Computed values

According to DFT-PBE, ZrCoH3 (Cmcm) has a mean atomic volume of 7.9 Å³ per atom.
At the DFT-PBE level, Al₃PAs₂ (#156) shows a formation energy from the elements of -0.53 eV atom⁻¹.